According to LDA, a parallel bilayer of H-WTe2 on SnS2 in AbC BcB stacking (sites lettered from the bottom, anions in capitals, strained to a common lattice) (remark: not checked against measurements; rough, as the gap is nearly or fully closed) has an energy relative to AbC AbA stacking of -17.53 meV per unit cell, a vdW gap d_vdW (atomic plane to atomic plane) of 2.983 Å, an electrostatic potential step Δφ across the slab (vacuum above minus below) of 280.4 mV, an ω_shear (rigid layers) of 22.2 1/cm and an out-of-plane rigid-layer mode frequency of 32.4 1/cm.